reaction Ir(MeCp)(cod)* → Ir(MeCp)* + cod* on Ir(111) precovered with 3.7 NH per nm², 1.61 nm² cell, cod: 1,5-cyclooctadiene
functional: RPBE//rev-vdW-DF2
remark: the layer has a lower arrangement that the search missed; the layer rearranges into a higher form than its reference, and a lower one may exist; the search may have missed a lower arrangement of the layer; the path may rise further; only an estimate, as no saddle converged; the reactant is unbound in this method, so this means little
activation energy (Ea) relative to the adsorbed reactant state: 2.53 eV

the reaction HCOOH* → COOH* + H* on Ru(0001) precovered with 0.6 cymene per nm², 1.59 nm² cell, cymene: p-cymene
functional: rev-vdW-DF2
remark: this method missed its lab check on clean surfaces' barriers
activation energy (Ea) relative to the adsorbed reactant state: 0.26 eV
Ea,rev (from separately adsorbed products): 1.11 eV

RhCl(PF3)2* → RhCl(PF3)* + PF3* on CH3-precovered Rh(211) (7.9 CH3/nm²), 1.78 nm² of surface per periodic cell
functional: r2SCAN+rVV10//rev-vdW-DF2
remark: the same calculation in rev-vdW-DF2 missed its lab check on clean surfaces' barriers; the layer rearranges into a higher form than its reference, and a lower one may exist; a pose with a barely broken bond is lower; an adsorbed state may be short-lived; the search may have missed a lower arrangement of the layer; only an estimate, as no saddle converged; the slab's lower magnetic state isn't used
activation energy (Ea) relative to the adsorbed reactant state: 0.12 eV

the reaction MoOF4* → MoOF3* + F* on Mo(110) precovered with 3.6 C2H5 per nm², 1.12 nm² cell
functional: rev-vdW-DF2
remark: this method missed its lab check on clean surfaces' barriers; the layer rearranges into a higher form than its reference, and a lower one may exist; it may split as it lands; the barrier may be too high, as the path starts above the reactants' lowest state
activation energy (Ea) relative to the adsorbed reactant state: 0.60 eV